Simulation summary

optPBE-vdW run on tetragonal In2Ni9La(100) (P4/mbm), slab thickness = 8.2 Å finished: work function = 4.71 eV
HSE run on rhombohedral NbTa2P3(10-10) (R32), slab thickness = 8.2 Å (remark: doubtful: it includes the strain energy of another functional's geometry) finished: surface energy = 2.77 J/m2
GGA-PBEsol run on hexagonal TiHf5N6 (P-6m2), neutral antisite titanium on the hafnium sublattice (TiHf) (site 1 of 3), 48-atom supercell finished: density of states within about 0.4 eV of the Fermi level = 0.265 states/eV per atom
GGA-PBEsol run on cubic IrPbNaH6(110) (F-43m), slab thickness = 5.2 Å finished: surface energy = 0.22 J/m2
optB88-vdW run on monoclinic In3SbS6 (P21/m), lead dopant on an antimony site (PbSb), sublattice concentration 1/4 (remark: doubtful: it includes the strain energy of another functional's geometry) finished: substitution energy = 0.16 eV
rVV10 run on MnTe2S6 (C2/m), neutral Te interstitial, 27-atom cell, from the pure elements finished: formation energy = 1.80 eV
GGA-PBEsol run on Hf4ZrC2N3 (C2/m), (100) surface, 14.0 Å film finished: surface energy = 3.12 J/m2
r2SCAN+rVV10 run on monoclinic CoZnTe2O6 (P21/c) finished: volume = 11.9 Å³/atom
HSE run on rhombohedral Ga6PdPtBa2 (R-3m), mercury dopant on a gallium site (HgGa), sublattice concentration 1/18 finished: substitution energy = 0.37 eV
r2SCAN+rVV10 run on monoclinic CuLaCaTe3(110) (P21/m), slab thickness = 7.7 Å finished: ionization energy = 4.51 eV
r²SCAN run on monoclinic PdY2Ge(010) (P21/m), slab thickness = 12.8 Å finished: surface energy = 1.34 J/m2
DFT-LDA run on tetragonal AlScGe(100) (P4/nmm), slab thickness = 3.9 Å (remark: doubtful: it includes the strain energy of another functional's geometry) finished: surface energy = 1.45 J/m2
MACE-MPA-0 (machine-learned potential) run on tetragonal MoW4Nb3 (P4mm) finished: shear modulus (Hill average) = 78.77 GPa, Young's modulus (Hill average) = 215.7 GPa, elastic constant C11 = 480.1 GPa, elastic constant C12 = 199.4 GPa, elastic constant C13 = 173.6 GPa, elastic constant C33 = 429.1 GPa
r²SCAN run on Sn2Te2Se, bromine dopant on a selenium site (BrSe) in a sheet, sublattice concentration 1/7 finished: lattice constant a = 4.201 Å, height between the outermost atoms = 6.952 Å, mean distance from the doped site to its 6 nearest neighbours = 3.147 Å, change in area per atom = 0.791 %
GGA-PBEsol run on monoclinic GaAlAg2Se4 (Pc) finished: mean electron effective mass = 0.09 m_e
GGA-PBEsol run on tetragonal Al6PtBa (P4/mmm), neutral platinum self-interstitial (Pt_i), 32-atom supercell, elemental reference states finished: formation energy = -0.98 eV
r2SCAN+rVV10 run on triclinic InMnAgTe3 (P1), neutral vacancy on the silver sublattice (VAg), 36-atom supercell, elemental reference states (remark: doubtful: it includes the strain energy of another functional's geometry) finished: formation energy = 0.80 eV
GGA-PBEsol run on HfRuGa (P-62m), (10-10) surface, 12.1 Å film finished: work function = 4.34 eV
r²SCAN run on rhombohedral ordered In0.375Al0.625P (R3m), titanium dopant on an aluminum site (TiAl) (site 4 of 5), sublattice concentration 1/20 finished: substitution energy = 0.81 eV
DFT-LDA run on orthorhombic Mo9Nb2Ta (Immm) finished: density of states within about 0.4 eV of the Fermi level = 0.529 states/eV per atom
GGA-PBEsol run on PbTi2O5 (Pmmn) finished: lowest optical phonon at the zone centre (negative if imaginary) = 37.90 cm⁻¹
r²SCAN run on tetragonal AlZrSc (I4mm), hafnium dopant on a zirconium site (HfZr), sublattice concentration 1/9 finished: substitution energy = 0.10 eV
HSE12 run on Mg3Y2Au4, (10-10) film, about 8 Å thick (on the ordered crystal's own axes), with Pd for the outermost Au finished: work function = 3.14 eV
DFT-LDA run on tetragonal Ga2Au2Ba (I4/mmm) finished: density of states within about 0.4 eV of the Fermi level = 0.523 states/eV per atom